DFT-LDA run on Pt2Al3 in P-3m1, +1.2% uniaxial strain along [0001] finished: DOS near EF (about ±0.2 eV) = 0.168 states/eV per atom, strain energy = 1.814 meV per atom, uniaxial stress (tension positive) = 3.076 GPa
r2SCAN meta-GGA run on LiAgPbSe2 in P2/c finished: enthalpy of formation = -0.65 eV per atom
r2SCAN meta-GGA run on Sn4Ge4SeSTe6 in P-1 finished: atomic volume = 28.2 Å³/atom
MACE-MPA-0 (machine-learned potential) run on TiZnGa in P6_3/mmc (remark: without LO-TO splitting) finished: highest optical phonon frequency at Γ = 249 1/cm
MACE-MPA-0+D3(BJ) (machine-learned potential) run on MgHgPb2As4 in I-4, +1% biaxial strain in the (001) plane finished: atomic volume = 29.3 Å³/atom
SevenNet-0 (machine-learned potential) run on LaNi3PtAl6 in Amm2 finished: atomic volume = 15.8 Å³/atom
HSE06 hybrid DFT run on BiSbO4 in I41/amd (remark: doubtful: it includes the strain energy of another functional's geometry) finished: enthalpy of formation = -1.16 eV per atom
HSE06 hybrid DFT run on In3S4 in Cmmm, -1% uniaxial strain along [010] finished: calculated E_gap = 0.00 eV
DFT (PBEsol) run on Hf6RhPb2 in P-62m, +2% uniaxial strain along [0001] (remark: doubtful) finished: strain energy = 2.243 meV per atom
r2SCAN meta-GGA run on MgScCuZn in P-43m finished: enthalpy of formation = -0.22 eV per atom
PET-OMAD-S (machine-learned potential) run on ZrPd2Al in P6_3/mmc finished: enthalpy of formation = -0.85 eV per atom
r2SCAN meta-GGA run on TiNbCo2Cu in Ama2 finished: DOS near EF (about ±0.4 eV) = 0.773 states/eV per atom